Computed values

## HfTa5C6 [C2/m], neutral C interstitial, 36-atom cell
r²SCAN results
D(E) averaged from about 0.4 eV below to about 0.4 eV above EF: 0.260 states/eV per atom

## CaTi₂Ir₃ [P4/mmm, #123]
PBEsol results
remark: doubtful
D(E) averaged from about 0.4 eV below to about 0.4 eV above EF: 0.578 states/eV per atom

## Mg2ZrPt3 [P-3m1], In substituting for Mg (site 3 of 3), 1 in 12
HSE06 results
D(E) averaged from about 0.4 eV below to about 0.4 eV above EF: 0.387 states/eV per atom

## VWSi₄ [P4/mmm, #123], substitutional gallium impurity at the silicon site (next to 5 Si, 1 V and 4 W), on 1 of 16 sublattice sites
r2SCAN-L results
D(E) averaged from about 0.4 eV below to about 0.4 eV above EF: 0.333 states/eV per atom

## PdNiSb [F4̄3m, #216], substitutional silicon impurity at the antimony site, on 1 of 8 sublattice sites
BEEF-vdW results
D(E) averaged from about 0.4 eV below to about 0.4 eV above EF: 0.720 states/eV per atom

## TaWCo₉Cu [R3m, #160]
r2SCAN+rVV10 results
D(E) averaged from about 0.4 eV below to about 0.4 eV above EF: 0.741 states/eV per atom
electron spin polarization in an energy window around EF: -61.11 %
maximum spin magnetic moment on a single atom: 1.632 μB

## YIr₂ [P6₃/mmc, #194]
TM results
D(E) averaged from about 0.4 eV below to about 0.4 eV above EF: 0.609 states/eV per atom

## HfPdZn4 [P4/mmm]
r2SCAN+SOC results
D(E) averaged from about 0.4 eV below to about 0.4 eV above EF: 0.435 states/eV per atom

## Mg₆Ir [Cmcm, #63], substitutional indium impurity at the magnesium site (next to 1 Ir and 8 Mg), on 1 of 36 sublattice sites
PBEsol results
D(E) averaged from about 0.4 eV below to about 0.4 eV above EF: 0.448 states/eV per atom

## Hf₂CSe [R3m, #160], substitutional molybdenum impurity at the hafnium site (site 1 of 2), on 1 of 14 sublattice sites
PBEsol results
D(E) averaged from about 0.4 eV below to about 0.4 eV above EF: 0.277 states/eV per atom

## hexagonal ZrP [P6₃/mmc, #194], substitutional scandium impurity at the zirconium site, dopant: Sc, 6.25%
r²SCAN results
remark: doubtful: differences from other cells or methods may come from unequal k-meshes, smearings or other settings
D(E) averaged from about 0.4 eV below to about 0.4 eV above EF: 0.310 states/eV per atom

## Sr2Rh4Sn3Bi [P-4m2], neutral Sn-on-Rh antisite (site 2 of 3), 30-atom cell
r²SCAN results
D(E) averaged from about 0.4 eV below to about 0.4 eV above EF: 0.540 states/eV per atom

## Mo₂Ru₃Si₃Ge₂ [P2/m, #10], neutral ruthenium vacancy (next to 2 Ge, 2 Mo, 4 Ru and 6 Si), 30-atom supercell
HSE06 results
D(E) averaged from about 0.4 eV below to about 0.4 eV above EF: 0.427 states/eV per atom

## ScTi5N6 [C2/m]
LDA results
D(E) averaged from about 0.4 eV below to about 0.4 eV above EF: 0.388 states/eV per atom

## MgRh₃B [Amm2, #38]
r²SCAN results
D(E) averaged from about 0.4 eV below to about 0.4 eV above EF: 0.626 states/eV per atom

## D03 Cu₃Al
SCAN+rVV10 results
D(E) averaged from about 0.4 eV below to about 0.4 eV above EF: 0.264 states/eV per atom

## β′-Mg₉Si₅
HSE03 results
D(E) averaged from about 0.4 eV below to about 0.4 eV above EF: 0.061 states/eV per atom

## La2AuAl7 [C222], Zn substituting for Al (site 5 of 5), 1 in 21
v2-sregTM results
D(E) averaged from about 0.4 eV below to about 0.4 eV above EF: 0.306 states/eV per atom

## Hf₃Pd₄Si₄ [Immm, #71], substitutional germanium impurity at the silicon site (next to 6 Hf, 2 Pd and 1 Si), dopant: Ge, 12.5%
PBEsol results
D(E) averaged from about 0.4 eV below to about 0.4 eV above EF: 0.329 states/eV per atom

## HfZrMoRh [F-43m], neutral Rh-on-Zr antisite, 32-atom cell
r²SCAN results
D(E) averaged from about 0.4 eV below to about 0.4 eV above EF: 0.674 states/eV per atom

## RuRh₂Al₃ [P4/mmm, #123]
AM05 results
D(E) averaged from about 0.4 eV below to about 0.4 eV above EF: 0.317 states/eV per atom

## Ca₂Pd₄ZnGe₃ [P4̄m2, #115]
r²SCAN results
D(E) averaged from about 0.4 eV below to about 0.4 eV above EF: 0.477 states/eV per atom

## Ti4Ru5Al [P4/mmm], Hf substituting for Ti (14-fold site), 12.5% Hf
r²SCAN results
D(E) averaged from about 0.4 eV below to about 0.4 eV above EF: 0.277 states/eV per atom

## MoNiCu [P6̄m2, #187], neutral molybdenum-on-copper antisite, 36-atom supercell
r²SCAN results
D(E) averaged from about 0.4 eV below to about 0.4 eV above EF: 0.550 states/eV per atom